Simulation summary

When Mn2IrCu (C2/m) is calculated with DFT (PBEsol), the density is 12.29 g/cm³, the mean distance to the nearest neighbour is 2.561 Å, the lattice constant a is 8.599 Å, the lattice constant b is 2.681 Å, the lattice constant c is 4.373 Å and the β of the conventional cell is 101.4 °.
We ran DFT (PBE) on Cu<sub>3</sub>MgS<sub>4</sub> (P4mm, No. 99) (at 4 GPa) and found that its density of states within about 0.2 eV of the Fermi level is 0.335 states/eV per atom.
We ran DFT (PBE) on orthorhombic ditungsten carbide (+2.4% uniaxial strain along [001], other dimensions held) and found that its density of states within about 0.4 eV of the Fermi level is 0.486 states/eV per atom.
We ran DFT (PBE) on In<sub>2</sub>NP (P4/mmm, No. 123) (remark: doubtful: it includes the strain energy of another functional's geometry) and found that its energy of formation is 0.45 eV per atom.
When Sn<sub>3</sub>GePb<sub>3</sub> (Cm, No. 8) is calculated with DFT-LDA, the energy of formation is 0.13 eV per atom.
We ran r2SCAN+SOC on Sn<sub>2</sub>Li<sub>7</sub> (Cmmm, No. 65) and found that its density of states within about 0.4 eV of the Fermi level is 0.141 states/eV per atom, its shear modulus (Hill average) is 25.96 GPa, its Young's modulus (Hill average) is 59.86 GPa, its Poisson's ratio (Hill average) is 0.153, its longitudinal speed of sound in a polycrystal is 4.610 km/s and its transverse speed of sound in a polycrystal is 2.951 km/s.
We ran DFT-LDA on Sb<sub>3</sub>AsSe<sub>3</sub> (R3m, No. 160) (-2.4% uniaxial strain along [1-100]) (remark: doubtful) and found that its hole mass (harmonic mean over directions) is 0.648 m_e.
We ran EAM (force field) on AlMo<sub>2</sub>W (Ama2, No. 40) (-2.4% uniaxial strain along [001]) and found that its volume is 16.4 Å³ per atom.
We ran r2SCAN meta-GGA on thenardite (sodium sulphate) (Fddd, No. 70) and found that its mean electron mass is 0.53 electron masses.
We ran r2SCAN meta-GGA on NiTi<sub>3</sub>Si<sub>4</sub> (Pm, No. 6) (-4.5% biaxial strain in the (100) plane) and found that its density of states within about 0.2 eV of the Fermi level is 0.398 states/eV per atom.
We ran PET-OMAD-S (machine-learned potential) on LiMg<sub>2</sub>Ge (F-43m, No. 216) and found that its energy of formation is -0.13 eV per atom.
We ran revPBE on RuAl2 (I4/mmm) (remark: without LO-TO splitting) and found that its top optical phonon is 428 cm⁻¹.
We ran PW91 on Sn<sub>3</sub>Ag<sub>5</sub>Ni<sub>4</sub> (P3m1, No. 156) (on the lattice of Ni4Cu5Sn3) and found that its density of states within about 0.4 eV of the Fermi level is 0.405 states/eV per atom.
When Sn2HfRuO6 (I4/m) is calculated with DFT (PBEsol), the density is 8.092 g/cm³, the mean distance to the nearest neighbour is 2.097 Å, the lattice constant a is 5.585 Å, the lattice constant c is 8.065 Å and the mean distance from the Sn site to its 12 nearest neighbours is 2.823 Å.
When FeB-type hafnium monosilicide (-2% biaxial strain in the (001) plane) is calculated with DFT (PBE), the longest distance from Si to its first shell of neighbours is 2.869 Å and the strain normal to the (001) plane is 1.095 %.
When RuTiO<sub>4</sub> (P2<sub>1</sub>/c, No. 14) (at 2.5 GPa) is calculated with MACE-MPA-0 (machine-learned potential), the volume is 9.9 Å³ per atom.
We ran DFT (PBE) on ordered W<sub>0.5</sub>Mo<sub>0.5</sub> (Cmmm, No. 65) (+2% biaxial strain in the (010) plane) and found that its volume is 16.3 Å³ per atom.
We ran SevenNet-l3i5 (machine-learned potential) on AlNiY (P-62m, No. 189) and found that its energy of formation is -0.62 eV per atom.
When a sheet of TiSn2S3Se3 (+0.5% uniaxial strain along a shortest lattice vector) is calculated with WC, the energy relative to the unstrained cell is 0.093 meV/atom and the uniaxial stress, positive in tension is 0.264 N/m.
When SbB<sub>3</sub>O<sub>6</sub> (C2, No. 5) is calculated with DFT-LDA, the volume is 10.6 Å³ per atom.
When MoZrN<sub>2</sub> (P-6m2, No. 187) is calculated with DFT (PBEsol), the volume is 10.7 Å³ per atom.
When CoBaSO (Cmcm, No. 63) (+2% biaxial strain in the (100) plane) is calculated with DFT (PBE), the volume is 19.9 Å³ per atom.
We ran DFT (PBE) on B2 RhAl (Pm-3m) (at 2.5 GPa) and found that its density of states within about 0.2 eV of the Fermi level is 0.276 states/eV per atom and its mean Fermi velocity is 5.606 10⁵ m/s.
We ran revPBE on GaIn<sub>2</sub>As<sub>3</sub> (Imm2, No. 44) (remark: without LO-TO splitting) and found that its top optical phonon is 234 cm⁻¹.